Simulation summary

HSE06 hybrid DFT predicts that the Ga_Mg-H_i associate in B1 magnesium monoxide (charge +1, spin 1/2, about C4v symmetry, nucleus: Mg with 6 O at 2.08 to 2.12 Å, 4.46 Å from the atom with the most spin, mean of 4 alike) (remark: this charge is never the stable one; the isotropic part lacks core polarization) has an isotropic ²⁵Mg hyperfine coupling a of -3.30 MHz and an axial ²⁵Mg hyperfine coupling b (A∥ = a + 2b) of -0.27 MHz.